tantalum niobium carbide (TaNb₂C₂) (No. 71) by PBEsol+DMFT → largest screened d-shell local moment in the paramagnetic phase 0.050 μB, largest unscreened (instantaneous) d-shell local moment 1.677 μB, quasiparticle mass enhancement factor m*/mb 1.048
F₂LiMn₃S₄ (No. 164), uniaxial strain ε = +2% along [112̄0] by PBEsol+DMFT → largest screened d-shell local moment in the paramagnetic phase 4.643 μB, largest unscreened (instantaneous) d-shell local moment 4.680 μB
yttrium iron boride (YFeB) (No. 129) by PBEsol+DMFT (remark: doubtful: the result may owe much to the strain of another method's geometry) → largest screened d-shell local moment in the paramagnetic phase 0.763 μB, quasiparticle mass enhancement factor m*/mb 1.704
Sc-Hf-Ti-In compound Sc₄HfTiIn₆ (No. 139), ε_biax = +2.25% in the (001) plane by PBEsol+DMFT → largest screened d-shell local moment in the paramagnetic phase 0.525 μB, largest unscreened (instantaneous) d-shell local moment 1.695 μB, quasiparticle mass enhancement factor m*/mb 1.102
Sc-Ni-Ga compound Sc₂NiGa (No. 123) by PBEsol+DMFT → largest screened d-shell local moment in the paramagnetic phase 0.098 μB, largest unscreened (instantaneous) d-shell local moment 1.033 μB, quasiparticle mass enhancement factor m*/mb 1.137
MnPt5 (Cmmm), +2% biaxial strain in the (010) plane by PBEsol+DMFT → largest screened d-shell local moment in the paramagnetic phase 3.988 μB, largest unscreened (instantaneous) d-shell local moment 4.087 μB
Ni3Sn (P63/mmc) by PBEsol+DMFT → largest screened d-shell local moment in the paramagnetic phase 0.084 μB, largest unscreened (instantaneous) d-shell local moment 0.984 μB, quasiparticle mass enhancement factor m*/mb 1.510
BaRh (P63/mmc) by PBEsol+DMFT → largest screened d-shell local moment in the paramagnetic phase 0.071 μB, largest unscreened (instantaneous) d-shell local moment 1.087 μB, quasiparticle mass enhancement factor m*/mb 1.130
hcp Fe by PBEsol+DMFT → largest screened d-shell local moment in the paramagnetic phase 0.314 μB, largest unscreened (instantaneous) d-shell local moment 1.847 μB, quasiparticle mass enhancement factor m*/mb 1.528
PtNi3Si2 (P4mm) by PBEsol+DMFT → largest screened d-shell local moment in the paramagnetic phase 0.028 μB, largest unscreened (instantaneous) d-shell local moment 0.979 μB, quasiparticle mass enhancement factor m*/mb 1.150
S₃Se₂TeTi₃ (No. 146), at a pressure of 0.5 GPa by PBEsol+DMFT → largest screened d-shell local moment in the paramagnetic phase 0.056 μB, largest unscreened (instantaneous) d-shell local moment 1.477 μB, quasiparticle mass enhancement factor m*/mb 1.114
Al₃CoGeSc₃Si (No. 174) by PBEsol+DMFT → largest screened d-shell local moment in the paramagnetic phase 0.076 μB, largest unscreened (instantaneous) d-shell local moment 1.372 μB, quasiparticle mass enhancement factor m*/mb 1.070
V3C4 (Immm) by PBEsol+DMFT → largest screened d-shell local moment in the paramagnetic phase 0.271 μB, largest unscreened (instantaneous) d-shell local moment 1.804 μB, quasiparticle mass enhancement factor m*/mb 1.314
Ti4MoPt (P4/mmm) by PBEsol+DMFT → largest screened d-shell local moment in the paramagnetic phase 0.186 μB, largest unscreened (instantaneous) d-shell local moment 1.765 μB, quasiparticle mass enhancement factor m*/mb 1.179
W-Mo-Cu-Pt compound WMoCuPt (No. 47) by PBEsol+DMFT → largest screened d-shell local moment in the paramagnetic phase 0.141 μB, largest unscreened (instantaneous) d-shell local moment 1.747 μB, quasiparticle mass enhancement factor m*/mb 1.061
W-Ru-Co-Ni compound WRuCoNi (No. 47) by PBEsol+DMFT → largest screened d-shell local moment in the paramagnetic phase 0.419 μB, largest unscreened (instantaneous) d-shell local moment 1.505 μB, quasiparticle mass enhancement factor m*/mb 1.572